PBE predicts that AlBAs2 in P-4m2 has a calculated VBM–CBM gap of 0.62 eV.